(0001)-oriented YHf₃N₄ surface in R3̄m, #166 by PBEsol → E_surf 2.42 J/m^2
Mn5Co6Al in Cmmm, (110) surface by r²SCAN → E_surf 2.40 J/m^2
(311̄)-oriented Sc₃Te₂Se₂ surface in C2/m, #12 by r2SCAN+rVV10 → E_surf 0.53 J/m^2
(001)-oriented Ni₆GaSi surface in P4/mmm, #123 by r²SCAN → E_surf 2.22 J/m^2
(210)-oriented BaSrZrSnO₆ surface in F4̄3m, #216 by r²SCAN (remark: may be polar) → E_surf 1.55 J/m^2
(111)-oriented bismuth(III) arsenate surface in P2₁/c, #14 by r²SCAN → E_surf 0.45 J/m^2
(100)-oriented Ba₇Sn₃O₂ surface in Cmmm, #65 by r²SCAN → E_surf 0.41 J/m^2
AgCuHgSiTe4 in I-4, (001) surface by r²SCAN (remark: may be polar) → E_surf 0.34 J/m^2
(110)-oriented G-phase Hf₆Co₁₆Si₇ surface by r²SCAN → E_surf 2.47 J/m^2
Zn3MnS4 in I-42m, (102) surface by r2SCAN+U → E_surf 0.56 J/m^2
BaZnPb in P63/mmc, (10-12) surface by r2SCAN+rVV10 → E_surf 0.73 J/m^2
(301)-oriented Nb₄CrSi₃ surface in I4/mcm, #140 by r²SCAN → E_surf 2.48 J/m^2
(013)-oriented MgPd₂ surface in Pnma, #62 by r²SCAN → E_surf 1.37 J/m^2
(010)-oriented PrPd₂Sn₄ surface in Cmcm, #63 by r2SCAN+rVV10 → E_surf 1.16 J/m^2
(211)-oriented brownmillerite dicalcium aluminate surface by r2SCAN+rVV10 → E_surf 1.78 J/m^2
(331)-oriented VMo₃ surface in Fm3̄m, #225 by r²SCAN → E_surf 3.31 J/m^2
(101̄0)-oriented AlTi₂V₂N₃ surface in P6₃/mmc, #194 by r²SCAN → E_surf 1.83 J/m^2
(111)-oriented Y₄PtIn surface in F4̄3m, #216 by r²SCAN → E_surf 1.09 J/m^2
(110)-oriented ZrNi₄As₂ surface in P4₂/mnm, #136 by r²SCAN → E_surf 1.63 J/m^2
(011̄5)-oriented CdSn₂As₂ surface in R3̄m, #166 by r2SCAN+rVV10 → E_surf 0.56 J/m^2
(221)-oriented PdAg surface in Pm3̄m, #221 by r²SCAN → E_surf 1.42 J/m^2
Fe8Co in I4/mmm, (310) surface by r²SCAN → E_surf 2.61 J/m^2
(202̄3)-oriented Sc₂Fe₃Al surface in P6₃/mmc, #194 by r²SCAN → E_surf 1.93 J/m^2
CsGeB3O7 in Pna21, (120) surface by r²SCAN → E_surf 0.45 J/m^2
(010)-oriented Ba₅Sb₂O₂ surface in Ima2, #46 by r2SCAN+rVV10 → E_surf 0.58 J/m^2
(201̄)-oriented NbI₃Cl surface in C2/m, #12 by r2SCAN+rVV10 → E_surf 0.13 J/m^2
(010)-oriented CsDyCdTe₃ surface in Cmcm, #63 by r²SCAN (remark: may be polar) → E_surf 0.55 J/m^2
cinnabar (HgS) in P3221, (10-10) surface by r2SCAN+rVV10 → E_surf 0.33 J/m^2
ErCuSe2 in P3m1, (0001) surface by r²SCAN (remark: may be polar) → E_surf 0.54 J/m^2
(113)-oriented LaIr₂Ge₂ surface in P4/nmm, #129 by r²SCAN → E_surf 1.47 J/m^2
(140)-oriented perovskite praseodymium scandate surface by r²SCAN → E_surf 1.54 J/m^2
(101)-oriented Bi₂ScS₄Br surface in P2₁/m, #11 by r2SCAN+rVV10 → E_surf 0.25 J/m^2